* Mo(CO)6 adsorbed on Mo(110) precovered with 4.6 O per nm², 1.75 nm² cell: rev-vdW-DF2 shortest bond from adsorbate Mo to surface Mo 2.86 Å, shortest bond from adsorbate C to surface Mo 2.13 Å, shortest bond from adsorbate O to surface Mo 2.09 Å, longest Mo-C bond length within the adsorbate 2.16 Å, longest C-O bond length within the adsorbate 1.36 Å
* surface-bound Mo(NH2)(HI)I on (001)-oriented, Mo/N-terminated beta-phase Mo2N: rev-vdW-DF2 (remark: some starts fell apart, so it may be short-lived) shortest bond from adsorbate Mo to surface Mo 2.27 Å, shortest bond from adsorbate I to surface Mo 2.81 Å, shortest bond from adsorbate N to surface Mo 2.14 Å, longest Mo-I bond length within the adsorbate 2.87 Å, I-H bond length within the adsorbate 1.70 Å, Mo-N bond length within the adsorbate 2.11 Å